DFT results

Task: estimate the r2SCAN result for an In atom (bonded to 6 O; 2.71 Å from the defect) at interstitial H (charge +1; as a hydroxyl; nearest metals Zn at 2.4 Å, Zn at 2.4 Å, In at 2.7 Å, In at 2.7 Å and In at 2.7 Å) in low-density amorphous InGaZnO4 (5.24 g/cm³) (remark: such values missed their lab check, which had only other elements; a learned potential made the glass).
Answer: C_Q(¹¹⁵In) -109 MHz and electric-field-gradient (EFG) asymmetry η 0.77

Q: What does HSE06 + Boltzmann transport with a constant mean free path give for Au2InGa2 (P63/mmc, #194) (r2SCAN structure) (remark: the same calculation in r2SCAN missed its lab check)?
A: The weak-field ordinary Hall coefficient at 295 K with the magnetic field along the a axis is 0.477 ×10⁻¹⁰ m³/C, the normal Hall coefficient at 295 K in a weak magnetic field parallel to c (negative for n-type conduction) is 0.479 ×10⁻¹⁰ m³/C and the ordinary Hall coefficient R0 in the weak-field limit at 295 K, averaged over directions (negative for electron-like carriers) is 0.478 ×10⁻¹⁰ m³/C.